First-principles data

TiSiC2 (#8), -0.8% isotropic strain within the (001) plane
functional: PBE
hole effective mass mh* harmonically averaged over directions: 0.890 m_e
elastic strain energy: 1.595 meV atom⁻¹
average of the two in-plane principal stresses (tension taken as positive): -2.717 GPa

K2SnAs2 (Ibam)
functional: PBEsol+D3(BJ)
hole effective mass mh* harmonically averaged over directions: 1.299 m_e

ScN (P63/mmc), +1.5% biaxial strain in the (0001) plane, other dimensions held
functional: PBE
hole effective mass mh* harmonically averaged over directions: 0.349 m_e
elastic strain energy: 6.491 meV atom⁻¹
average of the two in-plane principal stresses (tension taken as positive): 5.130 GPa

tantala (Ta2O5) (#59), +1.5% axial strain in the [001] direction
functional: revPBE
remark: doubtful
hole effective mass mh* harmonically averaged over directions: 2.323 m_e

ScTaO4 (I41md)
functional: LAK
hole effective mass mh* harmonically averaged over directions: 2.128 m_e

silver niobate (AgNbO3) (#221)
functional: r²SCAN
hole effective mass mh* harmonically averaged over directions: 1.581 m_e

indium(III) oxide (In2O3) (#12), (100) in-plane biaxial strain of +2%, no out-of-plane cell relaxation
functional: r²SCAN
remark: doubtful
hole effective mass mh* harmonically averaged over directions: 2.252 m_e

LaScO3 (C2/m), -1.5% biaxial strain in the (100) plane, other dimensions held
functional: r²SCAN
hole effective mass mh* harmonically averaged over directions: 1.671 m_e
elastic strain energy: 7.219 meV atom⁻¹
average of the two in-plane principal stresses (tension taken as positive): -4.565 GPa

CsYHgSe3 (#63), +2% isotropic strain within the (001) plane
functional: TASK
hole effective mass mh* harmonically averaged over directions: 0.606 m_e

half-Heusler ZrCoBi
functional: r²SCAN
hole effective mass mh* harmonically averaged over directions: 1.163 m_e

Al4TeSeS2 (#156)
functional: LDA
remark: doubtful: the gap is so narrow that the bands may be inverted
hole effective mass mh* harmonically averaged over directions: 0.297 m_e

Y2Al5N7 (#166), at the lattice parameters of Y2Sc5N7
functional: PBEsol
hole effective mass mh* harmonically averaged over directions: 0.359 m_e